Formula; Case; Theory; Remark; Result
slab model of the tetragonal Hf0.5Zr0.5O2 (101) surface (P42/nmc, free-standing, 2 cation layers); 3.6 x 3.6 x 5.2 Å reference cell for hkl, interleaved Hf and Zr planes, uncovered surfaces; r2SCAN+rVV10; not checked against measurements; "surface energy (mean of both faces) 1.4 J/m2; energy relative to the bulk monoclinic (P21/c) phase 1103.5 meV per cation; energy of the crystal that it was cut from relative to the bulk monoclinic (P21/c) phase 94.9 meV per cation; magnitude of the difference between its faces' vacuum levels 0.04 eV"
unsupported 2-cation-layer HfO2 (100) slab cleaved from the monoclinic P21/c phase; uncovered surfaces; HSE06 on r2SCAN+rVV10 geometries; not checked against measurements; "surface energy (mean of both faces) 1.7 J/m2; energy relative to the bulk monoclinic (P21/c) phase 1426.4 meV per cation; magnitude of the difference between its faces' vacuum levels 0.00 eV"
a free-standing (111) film of 4 cation layers cut from polar orthorhombic (Pca21) ZrO2; polar axis c, with 1 × (F⁻ added on the positive face and O replaced by F on the negative face) per 46 Å² cell; LDA on r2SCAN+rVV10 geometries; not checked against measurements; "surface energy (mean of both faces, relative to the crystal and free HF and H2O at 0 K) 1.0 J/m2; energy relative to the bulk monoclinic (P21/c) phase and free HF and H2O at 0 K 381.1 meV per cation; energy of the crystal that it was cut from relative to the bulk monoclinic (P21/c) phase 40.1 meV per cation; energy change from the bare film (per pair of charges put on the faces, taking up HF and giving off H2O, negative if favorable) -3.133 eV; vacuum level at the polarization's positive face minus that at its negative face 0.27 eV"